DFT results

Within HSE06 hybrid DFT, the Se_O defect in InGaZnO₄ (P2/m) (cations ordered, O site, first shell of 2 Ga + 2 Zn with mean distance 2.03 Å, m_tot = 1 μB at q = +3 and 0 μB at q = +2, metastable (not lowest-energy) state at q = +3) (remark: one charge is never the lowest (negative U); one charge would lose its carrier to a band; such values missed their lab check) is found to have an energy of the effective phonon mode at charge +3, 1D configuration coordinate for the +3/+2 transition of 17 meV, a lattice relaxation energy in charge state +2, starting from the relaxed structure of charge state +3 of 1.25 eV, a mean number of phonons emitted (Huang–Rhys factor) on relaxing in charge state +2 from the charge +3 geometry of 54, an energy of the effective phonon mode at charge +2, 1D configuration coordinate for the +3/+2 transition of 20 meV and a FWHM at 0 K of the luminescence from electron capture by a centre of charge +3 of 0.48 eV.
The V_N defect in beta-Si₃N₄ (P6₃/m) (at the N site with 3 Si neighbors (average distance 1.73 Å), spin moment 1 μB in the +2 charge state and 0 μB in the +1 charge state) was studied in r2SCAN meta-GGA (remark: one charge is never the lowest (negative U); one charge would lose its carrier to a band; such values missed their lab check), where its energy of the effective phonon mode at charge +2, 1D configuration coordinate for the +2/+1 transition equals 32 meV, its lattice relaxation energy in charge state +1, starting from the relaxed structure of charge state +2 equals 1.52 eV, its mean number of phonons emitted (Huang–Rhys factor) on relaxing in charge state +1 from the charge +2 geometry equals 34, its energy of the effective phonon mode at charge +1, 1D configuration coordinate for the +2/+1 transition equals 41 meV and its FWHM at 0 K of the luminescence from electron capture by a centre of charge +2 equals 0.64 eV.
Ca_Ga-V_N in hexagonal GaN (N↑ − N↓ equivalent to 1 μB at q = +1 and 0 μB at q = 0) was studied in r2SCAN meta-GGA (remark: such values missed their lab check), where its energy of the effective phonon mode at charge +1, 1D configuration coordinate for the +1/0 transition equals 19 meV, its lattice relaxation energy in charge state 0, starting from the relaxed structure of charge state +1 equals 0.88 eV, its mean number of phonons emitted (Huang–Rhys factor) on relaxing in charge state 0 from the charge +1 geometry equals 34, its energy of the effective phonon mode at charge 0, 1D configuration coordinate for the +1/0 transition equals 22 meV and its FWHM at 0 K of the luminescence from electron capture by a centre of charge +1 equals 0.40 eV.
Within HISS, the B_Si defect in quartz (SiO₂) (P3₂21) (total magnetic moment 2 μB for q = +1 and 1 μB for q = 0, metastable configuration at q = +1) (remark: the same atoms are lower as another defect; such values missed their lab check) is found to have an energy of the effective phonon mode at charge +1, 1D configuration coordinate for the +1/0 transition of 38 meV, a lattice relaxation energy in charge state 0, starting from the relaxed structure of charge state +1 of 1.94 eV, a mean number of phonons emitted (Huang–Rhys factor) on relaxing in charge state 0 from the charge +1 geometry of 49 and an energy of the effective phonon mode at charge 0, 1D configuration coordinate for the +1/0 transition of 35 meV.